We ran DFT (r2SCAN) on Zn16PoS15 in I-43m and found that its compression modulus is 75 GPa.

When Ga$_{27}$As$_{26}$P in No. 216 is calculated with DFT (r2SCAN), the compression modulus is 73 GPa.